Simulation summary

compound & symmetry & case & functional & remark & result \\
\hline
HfZrIn & P4/nmm & - & HISS & - & computed E$_{gap}$ 0.00 eV \\
barium gold nitride Ba2AuN & R-3m, rhombohedral & - & mTASK & - & computed E$_{gap}$ 1.35 eV \\
ZnYPd$_2$ & P4/mmm & - & PET-OMat-S (machine-learned potential) & - & shear modulus (VRH average) 31.09 GPa; VRH-averaged elastic modulus E 84.60 GPa; C$_{11}$ 123.4 GPa; C$_{12}$ 87.79 GPa; C$_{13}$ 85.88 GPa; C$_{33}$ 148.3 GPa \\
TiSe & P6$_3$/mmc & - & PBEsol & - & density of electronic states g(E) within roughly 0.2 eV on either side of the Fermi level 0.557 states/eV per atom; average v$_F$ 2.488 10⁵ m/s \\
MgPtSn & F-43m & - & LDA & - & softest optical mode frequency at q = 0 (negative if unstable) 147.9 cm-1 \\
Sc$_2$AlGaN$_4$ & C2/m & +2.4% biaxial strain in the (001) plane & r²SCAN & - & elastic strain energy 12.52 meV per atom; mean in-plane stress (negative in compression) 7.702 GPa \\
SrIn2O4 & Pnma & -3% biaxial strain in the (010) plane & PBEsol & without LO-TO splitting & ω$_{max}$(Γ) 616 cm-1 \\
ordered TaW0.5Mo0.5As2 & Amm2, orthorhombic & - & PBEsol & - & electrical resistivity at 300 K 18.4 μΩ-cm \\
CaMoSe4 & I4_1/a, #88 & at the lattice parameters of SrMoSe4 & HSE06 & - & computed lowest direct bandgap 0.954 eV \\
Y$_3$HfAl$_8$ & P3m1 & - & BEEF-vdW & - & formation energy from the elements -0.49 eV atom⁻¹ \\
BaCu$_2$HfS$_4$ & I222 & -1.2% uniaxial strain along [100] & PBEsol & - & elastic strain energy 0.706 meV per atom; uniaxial stress (tension positive) -0.828 GPa \\
SrMgGe & Pnma & - & HSE06 & - & formation energy from the elements -0.59 eV atom⁻¹ \\